## LiSrP (space group P63/mmc)
N12-SX results
calculated band-gap energy: 2.0 eV

## Rh<sub>2</sub>CdPb<sub>3</sub> (space group Fmmm, #69)
r2SCAN results
remark: without LO-TO splitting
highest phonon wavenumber at q = 0 (without LO–TO splitting): 170 1/cm

## wurtz-stannite Ag<sub>2</sub>CdSiS<sub>4</sub>
MACE-MPA-0+D3(BJ) (machine-learned potential) results
volume per atom: 22 Å³/atom

## tungsten (space group Im-3m, #229)
r2SCAN results
bulk resistivity at room temperature: 5 uOhm cm
expt.: resistivity 5.5 μΩ cm (body-centered cubic)

## carbon ditelluride (space group R-3c, #167)
B3LYP results
calculated band-gap energy: 2.0 eV

## CuAl2AsS2 (space group I-4m2)
r2SCAN results
volume per atom: 20 Å³/atom

## Ta<sub>3</sub>VO<sub>10</sub> (space group P1, #1)
HSE06 results
calculated band-gap energy: 3.6 eV

## AgLa<sub>2</sub>Y (space group P4/mmm, #123)
LDA results
remark: doubtful
mean carrier speed at the Fermi energy: 3.092 10⁵ m/s

## MoInO<sub>4</sub> (space group Cmmm, #65)
r2SCAN results
remark: doubtful
electron effective mass m*: 1.40 m_e

## Li<sub>2</sub>ScBiTe<sub>4</sub> (space group P2/m, #10), using the Li<sub>2</sub>YBiTe<sub>4</sub> cell parameters
r2SCAN results
lowest zone-centre optic mode frequency (negative when imaginary): 33.16 1/cm

## chalcopyrite copper indium sulfide (space group I-42d, #122), at p = 1.5 GPa
r2SCAN results
lattice constant a: 5.484 Å
unit cell dimension c: 11.06 Å
density: 4.841 g/cm3
⟨d<sub>NN</sub>⟩: 2.339 Å
shortest Cu–neighbor distance in the first coordination shell: 2.293 Å
distance from copper to the furthest atom in its first coordination sphere: 2.293 Å
expt.: CuInS2 (chalcopyrite, I-42d) at ambient pressure: a = 5.52, c = 11.06 Å, density 4.71 g/cm³

## Mg5ScPd3Zn3 (space group Imm2)
HSE06 results
volume per atom: 17 Å³/atom

## Ca2SCl2 (space group P-3m1)
r2SCAN+D3(BJ) results
electron effective mass m*: 0.65 m_e

## La<sub>2</sub>RuP (space group Amm2, #38)
HSE06 results
calculated band-gap energy: 0.0 eV

## Pt<sub>2</sub>Te (space group P6<sub>3</sub>/mmc, #194)
PBEsol results
DOS within ~0.2 eV of E<sub>F</sub>: 0.484 states/eV per atom
direction-averaged Drude plasma frequency: 6.121 eV
intraband plasma energy for polarisation parallel to the basal plane: 5.784 eV
unscreened plasma frequency along c: 6.744 eV
direction-averaged resistivity scaling figure of merit (ρ<sub>0λ</sub>): 10.33 10⁻¹⁶ Ω m²
in-plane ρλ product: 11.62 10⁻¹⁶ Ω m²

## MgCd<sub>2</sub>WO<sub>6</sub> (space group R3, #146), +3% [0001]/[11-20] shear strain
evGW0@r2SCAN results
calculated minimum direct band gap: 4.064 eV

## γ-copper(I) bromide
PBEsol+SOC results
E<sub>f</sub>: -0.3 eV atom⁻¹
expt.: formation enthalpy -105 kJ/mol (cubic)

## Mg2C (space group Fm-3m), +1.5% biaxial strain in the (110) plane
r2SCAN+D4 results
ε<sub>s</sub>: 16

## LaLiO<sub>2</sub> (space group R-3m, #166)
r2SCAN results
volume per atom: 18 Å³/atom

## TiSi<sub>2</sub>C<sub>3</sub> (space group Pmm2, #25)
PET-MAD-S 1.6 (machine-learned potential) results
volume per atom: 11 Å³/atom

## B<sub>4</sub>AsP<sub>3</sub> (space group P-43m, #215)
RPA@r2SCAN results
ΔE<sub>mix</sub> vs. F-43m BP and F-43m BAs: 17.29 meV per atom

## Mg<sub>3</sub>SnS<sub>4</sub> (space group P4/mmm, #123), +1.8% [100]/[001] shear strain
r2SCAN-L results
DOS within ~0.2 eV of E<sub>F</sub>: 0.019 states/eV per atom
strain energy: 0.746 meV per atom
shear stress: 0.686 GPa

## BaAgSiGe<sub>2</sub> (space group I4mm, #107)
HSE06 results
remark: doubtful: it includes the strain energy of another functional's geometry
E<sub>f</sub>: -0.3 eV atom⁻¹

## c-titanium disulfide, under biaxial strain of -0.75% in the (110) plane
PBEsol results
remark: without LO-TO splitting
highest phonon wavenumber at q = 0 (without LO–TO splitting): 383 1/cm